Computed values

Q: What does r2SCAN give for an ordered alloy with Cr substituting for 1 of 16 Mo atoms in Mo (#229) (uncharged Mo₁₅Cr ordered cell, symmetry Pm-3m, pulled along [100] under uniaxial stress) (remark: run without spin, though a magnetic state lies lower at the highest stress)?
A: The distance between the Mo-Mo neighbours that the load stretches most (at 11.2% tensile strain) is 3.562 Å, the distance between the Mo-Mo neighbours that the load stretches most (at 12.5% tensile strain) is 3.626 Å, the distance between the Mo-Mo neighbours that the load stretches most (at 13.8% tensile strain) is 3.688 Å and the distance between the Mo-Mo neighbours that the load stretches most (at 15% tensile strain) is 3.762 Å.